[CCSD(T)//ωB97X-D3(BJ)] polar dissociation of an isolated ZrCl2(OH)2 molecule to ZrCl(OH)2⁺ and Cl⁻ by electron impact (remark: not checked against measurements): thermochemical threshold energy at 0 K = 8.44 eV
[r²SCAN-D4//ωB97X-D3(BJ)] gas-phase dissociative ionization e⁻ + HiPr-amd → CH3CHNHC(CH3)NCH(CH3)2⁺ + CH3 + 2 e⁻, parent molecule: N,N'-diisopropylacetamidine: thermochemical threshold energy at 0 K = 8.75 eV
[PBE0-D3(BJ)//ωB97X-D3(BJ)] reaction IrF(CO)2(g) + e⁻ → Ir(CO)2(g) + F⁻(g) (remark: not checked against measurements): thermochemical threshold energy at 0 K = 1.46 eV
[PBE0-D3(BJ)//ωB97X-D3(BJ)] SbF(g) + e⁻ → Sb(g) + F⁻(g) (remark: not checked against measurements): thermochemical threshold energy at 0 K = 0.85 eV
[CCSD(T)//ωB97X-D3(BJ)] WHCl + Cl⁺ + 2e⁻ channel in the electron ionization of gas-phase WHCl2 (remark: not checked against measurements): thermochemical threshold energy at 0 K = 17.37 eV
[B2GP-PLYP-D3(BJ)//ωB97X-D3(BJ)] polar dissociation of an isolated RuBr2 molecule to RuBr⁺ and Br⁻ by electron impact (remark: not checked against measurements): thermochemical threshold energy at 0 K = 8.15 eV
[PBE0-D3(BJ)//ωB97X-D3(BJ)] ionizing electron–AcOH collision producing HOCO + CH3⁺ + 2e in the gas phase, parent molecule: acetic acid: thermochemical threshold energy at 0 K = 13.98 eV
[PBE0-D3(BJ)//ωB97X-D3(BJ)] CH3CH⁺ (rearranged) + F + 2e⁻ channel in the electron ionization of gas-phase CH3CHF, parent molecule: 1-fluoroethyl radical (remark: not checked against measurements): thermochemical threshold energy at 0 K = 12.55 eV
[B2GP-PLYP-D3(BJ)//ωB97X-D3(BJ)] the gas-phase dissociative electron attachment e⁻ + FeBr2(CO) → FeBr(CO)⁻ + Br (remark: not checked against measurements): thermochemical threshold energy at 0 K = 1.66 eV
[PBE0-D3(BJ)//ωB97X-D3(BJ)] gas-phase dissociative ionization e⁻ + AlH(SiMe3) → Al(SiMe3)⁺ + H + 2 e⁻ (remark: not checked against measurements): thermochemical threshold energy at 0 K = 8.76 eV
[ωB97M-V//ωB97X-D3(BJ)] gas-phase ion-pair formation e⁻ + SnH3(NHMe) → SnH3⁻ + NHMe⁺ (rearranged) + e⁻ (remark: not checked against measurements): thermochemical threshold energy at 0 K = 6.87 eV
[B2GP-PLYP-D3(BJ)//ωB97X-D3(BJ)] gas-phase dissociative electron attachment e⁻ + SiMe2(OtBu) → SiMe(OtBu) + CH3⁻ (remark: not checked against measurements): thermochemical threshold energy at 0 K = 2.25 eV